Within r2SCAN+rVV10, Cl6 In1 Tl2 Y1 [R3] is found to have an energy of formation of -1.8 eV/atom. Within r2SCAN, La2 Ni3 P1 [Fmmm] is found to have an energy of formation of -0.7 eV/atom. Ca2 Ge1 Si1 Zn2 [P-6m2] was studied in r2SCAN, where its energy of formation equals -0.6 eV/atom. Within r2SCAN, BaCa2Cu [Cmcm] is found to have an energy of formation of 0.0 eV/atom. Within r2SCAN, RuRhP [F-43m] is found to have an energy of formation of -0.6 eV/atom. C3 Cr4 Ga3 Mo2 [C2/c] was studied in r2SCAN, where its energy of formation equals -0.1 eV/atom. Ba4GaBi4 [P42/nmc] was studied in r2SCAN+rVV10, where its energy of formation equals -1.0 eV/atom. Sr6In2ON [Fm-3m] was studied in r2SCAN+rVV10, where its energy of formation equals -1.1 eV/atom. Within r2SCAN+rVV10, I8 K1 Rb4 Tl3 [R-3m] is found to have an energy of formation of -1.3 eV/atom. La3YRu2 [C2/m] was studied in r2SCAN, where its energy of formation equals -0.2 eV/atom. Within r2SCAN, Al5 Pt4 Sr2 [Fmmm] is found to have an energy of formation of -0.9 eV/atom. Cu2FeSiS4 [I-42m] was studied in r2SCAN, where its energy of formation equals -0.6 eV/atom. Within r2SCAN, Hf2 N1 Pt1 Ti1 [P4/mmm] is found to have an energy of formation of -1.3 eV/atom. Rb2CrMoN4 [R3] was studied in r2SCAN, where its energy of formation equals -0.6 eV/atom. Ba1 Cl8 Pb1 Sr2 [Pmmm] was studied in r2SCAN+rVV10, where its energy of formation equals -2.6 eV/atom. Within r2SCAN+U+rVV10, MnFe2I8 [C2/m] is found to have an energy of formation of -0.4 eV/atom. Within r2SCAN, Li2CrTi2S6 [C2/m] is found to have an energy of formation of -1.5 eV/atom. Within r2SCAN, Al1 Cu1 Hf2 [Amm2] is found to have an energy of formation of -0.3 eV/atom. Cs2 H7 K1 Mg2 [I4/mmm] was studied in r2SCAN, where its energy of formation equals -0.3 eV/atom. La3 Pd4 Pt2 Si6 [P4mm] was studied in r2SCAN, where its energy of formation equals -1.0 eV/atom. Br6 K1 Nb1 [F-43m] was studied in r2SCAN+rVV10, where its energy of formation equals -1.2 eV/atom. Within r2SCAN+U+rVV10, C12H18MnO14S2 [P-1] is found to have an energy of formation of -0.8 eV/atom. Within r2SCAN, Ni1 Pt5 [Cmmm] is found to have an energy of formation of 0.0 eV/atom. Se4 Ta1 W1 [Pm] was studied in r2SCAN+rVV10, where its energy of formation equals -0.8 eV/atom. Br8 Sc1 Sr2 Tl1 [P2/m] was studied in r2SCAN+rVV10, where its energy of formation equals -1.9 eV/atom. Ir1 Si64 [R-3m] was studied in r2SCAN, where its energy of formation equals 0.0 eV/atom. Within r2SCAN, Ge1 O6 Sc1 Ta1 [P42nm] is found to have an energy of formation of -2.9 eV/atom. Bi6 Mg8 Pb1 [R-3] was studied in r2SCAN+rVV10, where its energy of formation equals -0.3 eV/atom. Hf4 Mn1 N5 [I4/m] was studied in r2SCAN, where its energy of formation equals -1.7 eV/atom. KSeCN (potassium selenocyanate) [P21/c] was studied in r2SCAN+rVV10, where its energy of formation equals -0.4 eV/atom. Within r2SCAN+rVV10, Ag1 Te5 [Cm] is found to have an energy of formation of 0.1 eV/atom. Ac1 B2 Ce1 O6 [C2/c] was studied in r2SCAN+U, where its energy of formation equals -3.4 eV/atom.